Simulation summary

formula & system & theory & remark & result \\
\hline
clean (0001) facet of Ru & reaction HfCp(NMe2)3 → C11H22HfN3* + H* (by C-H scission; HfCp(NMe2)3 = (cyclopentadienyl)tris(dimethylamido)hafnium) at a full inhibitor layer of butanethiol (bound by BuSH → C4H9S* + ½ H2; 5.7 per nm²), A = 1.57 nm² per cell & optB88-vdW//r²SCAN+rVV10 & not checked against measurements; a surface atom is drawn up, over an unknown barrier; from a constrained structure, not a true saddle; the inhibitors move aside, over an unknown barrier & transition-state energy (relative to the separated reactants) 5.16 eV; activation barrier (from the adsorbed state) 6.07 eV; shift of the transition-state energy by the inhibitor (inhibited less uninhibited surface, each at its best site) 7.34 eV \\
amorphous SiO$_2$ with 4.1 OH per 100 Å² of surface & reaction O-H* + Hf(NO3)4 → O-Hf(NO3)3* + HNO3 at a full inhibitor layer of bis(dimethylamino)dimethylsilane (bound by SiMe2(NMe2)2 + H* → SiC4H12N* + C2H7N; 2.1 per nm²), less one molecule per cell,, A = 1.45 nm² per cell & optB88-vdW//r²SCAN+rVV10 & not checked against measurements; one patch of a glass that a learned potential made; the reference layer relaxed to a lower form; the slab has a lower form & transition-state energy (relative to the separated reactants) -0.76 eV; activation barrier (from the adsorbed state) 0.34 eV; shift of the transition-state energy by the inhibitor (inhibited less uninhibited surface, each at its best site) -0.25 eV; reaction energy (from the separated reactants to the adsorbed products) -0.77 eV; reaction energy (from the separated reactants to the separated products) -0.21 eV \\
a-SiCN:H with 21 at.% H (modeled as Si$_{46}$N$_{32}$C$_{26}$H$_{28}$) & reaction Si-N + HF → Si-F + H-N of one molecule with one Si-N bond, one site chosen for a low TS energy: bond length 1.81 Å, Si under attack bound to 2 N and 2 C, departing N bound to 3 Si at 95° and 130° from the bond & rev-vdW-DF2 on r²SCAN+rVV10 geometries & barely checked against measurements; the glass is a bond-switching model; this glass's gap and easiest reactions may be those of defects; probably about 0.2 eV too low, to judge by coupled cluster on molecules; the highest of 2 saddles & transition-state energy (relative to the free gas and the empty glass) -0.09 eV; activation barrier (from the molecule's lowest state beside the bond) 0.13 eV \\
amorphous TiO$_2$ with 4.1 OH per 100 Å² of surface & reaction O-H* + Hf(NMe2)4 → O-Hf(NMe2)3* + HNMe2 (Hf(NMe2)4 = tetrakis(dimethylamido)hafnium) at a full inhibitor layer of ethanol (bound by EtOH + OH* → C2H5O* + H2O; 4.1 per nm²), less one molecule per cell,, A = 1.46 nm² per cell & HSE06-D3(BJ)//r²SCAN+rVV10 & not checked against measurements; one patch of a glass that a learned potential made & transition-state energy (relative to the separated reactants) -0.54 eV; activation barrier (from the adsorbed state) 1.21 eV; shift of the transition-state energy by the inhibitor (inhibited less uninhibited surface, each at its best site) 1.79 eV; reaction energy (from the separated reactants to the adsorbed products) -2.35 eV; reaction energy (from the separated reactants to the separated products) -1.67 eV \\
amorphous HfO$_2$ with 6.7 OH per 100 Å² of surface & reaction O-[C4H12NSi]* + Hf(MeCp)2Me2 → O-Hf(MeCp)2Me* + [C4H12NSi]Me (Hf(MeCp)2Me2 = dimethylbis(methylcyclopentadienyl)hafnium) at a full inhibitor layer of bis(dimethylamino)dimethylsilane (bound by SiMe2(NMe2)2 + H* → SiC4H12N* + C2H7N; 1.7 per nm²), A = 1.19 nm² per cell & rev-vdW-DF2//r²SCAN+rVV10 & not checked against measurements; from a constrained structure, not a true saddle; one patch of a glass that a learned potential made; other bonds change too & transition-state energy (relative to the separated reactants) 3.15 eV \\
amorphous Al$_2$O$_3$ with 7.2 OH per 100 Å² of surface & reaction [C6H5S]* + Mo(CO)6 → [C6H5S]Mo(CO)5* + CO at a full inhibitor layer of benzenethiol (bound by PhSH + OH* → C6H5S* + H2O; 2.7 per nm²), A = 1.11 nm² per cell & HSE06-D3(BJ)//r²SCAN+rVV10 & not checked against measurements; from a constrained structure, not a true saddle; one patch of a glass that a learned potential made; the slab has a lower form & transition-state energy (relative to the separated reactants) 0.38 eV; activation barrier (from the adsorbed state) 1.35 eV \\
clean (110) facet of W & reaction MoOCl4 → MoOCl3* + Cl* at a full inhibitor layer of trimethoxy(propyl)silane (bound by Si(nPr)(OMe)3 → SiC5H13O2* + CH2O* + ½ H2; 2.0 per nm²), A = 1.48 nm² per cell & optB88-vdW//r²SCAN+rVV10 & not checked against measurements; the inhibitors move aside, over an unknown barrier & transition-state energy (relative to the separated reactants) -2.25 eV \\
a-Si$_3$N$_4$ with 4.3 NH$_2$/nm² and 4.3 NH/nm² & reaction N-H* + MoO2Cl2 → N-MoO2Cl* + HCl at a full inhibitor layer of butylamine (bound by BuNH2 → C4H11N*; 1.7 per nm²), less one molecule per cell,, A = 1.16 nm² per cell & r²SCAN+rVV10 & not checked against measurements; from a constrained structure, not a true saddle; its edge-sharing tetrahedra may be unusually reactive; one patch of a glass that a learned potential made; the products lie above the transition state; the slab has a lower form & transition-state energy (relative to the separated reactants) -1.10 eV \\
clean C54-TiSi$_2$(001) & reaction [C5H4N]* + HfCl4 → Cl* + [C5H4N]HfCl3* at a full inhibitor layer of pyridine (bound by pyridine → C5H4N* + H*; 3.8 per nm²), less one molecule per cell,, A = 1.57 nm² per cell & r²SCAN+rVV10 & not checked against measurements; the slab has a lower form; the top may be a constrained point on the way into the layer & transition-state energy (relative to the separated reactants) -0.06 eV \\
clean (110) facet of Mo & reaction Mo(NMe2)4 → Mo(NMe2)3* + NMe2* (Mo(NMe2)4 = tetrakis(dimethylamido)molybdenum) at a full inhibitor layer of bis(dimethylamino)dimethylsilane (bound by SiMe2(NMe2)2 → SiC6H17N2* + ½ H2; 2.0 per nm²), less one molecule per cell,, A = 1.54 nm² per cell & rev-vdW-DF2//r²SCAN+rVV10 & not checked against measurements; from a constrained structure, not a true saddle; the inhibitors move aside, over an unknown barrier & transition-state energy (relative to the separated reactants) -1.12 eV; activation barrier (from the adsorbed state) 0.30 eV; shift of the transition-state energy by the inhibitor (inhibited less uninhibited surface, each at its best site) 2.73 eV \\
a-SiCN:H with 39 at.% H (modeled as Si$_{36}$N$_{22}$C$_{28}$H$_{54}$) & reaction Si-N + H2S → Si-SH + H-N of one molecule with one Si-N bond, lowest of all such bonds tested & PBE0-D3(BJ) on r²SCAN+rVV10 geometries & barely checked against measurements; the glass is a bond-switching model; probably about 0.2 eV too low, to judge by coupled cluster on molecules; not counting bonds whose product is barely a minimum; the attacked bond doesn't fully break; a higher saddle may lie on the way & transition-state energy (relative to the free gas and the empty glass) 0.06 eV \\
hydroxylated monoclinic ZrO$_2$(-111) facet bearing 4.5 bridging OH groups per square nanometer & reaction O-[C4H12NSi]* + Hf(NMe2)4 → O-Hf(NMe2)3* + [C4H12NSi]NMe2* (Hf(NMe2)4 = tetrakis(dimethylamido)hafnium) at a full inhibitor layer of bis(dimethylamino)dimethylsilane (bound by SiMe2(NMe2)2 + H* → SiC4H12N* + C2H7N; 2.3 per nm²), less one molecule per cell,, A = 1.33 nm² per cell & rev-vdW-DF2//r²SCAN+rVV10 & not checked against measurements; an unconfirmed saddle & transition-state energy (relative to the separated reactants) 2.05 eV; activation barrier (from the adsorbed state) 3.52 eV \\
clean TiN (100) facet & reaction Mo(PhEt)2 → C16H19Mo* + H* (by C-H scission, on the surface's metal atoms; Mo(PhEt)2 = bis(ethylbenzene)molybdenum) at a full inhibitor layer of aniline (bound by aniline → C6H6N* + ½ H2; 4.5 per nm²), A = 1.78 nm² per cell & r²SCAN+rVV10 & not checked against measurements; a structure isn't fully relaxed; from a constrained structure, not a true saddle & transition-state energy (relative to the separated reactants) 3.76 eV; activation barrier (from the adsorbed state) 4.46 eV; shift of the transition-state energy by the inhibitor (inhibited less uninhibited surface, each at its best site) 3.83 eV \\
SiOₓ glass (x = 1.5, simulated as Si$_{44}$O$_{66}$) & reaction Si-O + H2O → Si-OH + H-O of one molecule with one Si-O bond, for one representative 1.63 Å Si–O bond, attacked Si coordinated by 4 O, leaving O by 2 Si, Si–O–Si angle 156° & r²SCAN+rVV10 & barely checked against measurements; the glass is a bond-switching model; probably about 0.2 eV too low, to judge by coupled cluster on molecules & transition-state energy (relative to the free gas and the empty glass) 1.30 eV; activation barrier (from the molecule's lowest state beside the bond) 1.77 eV \\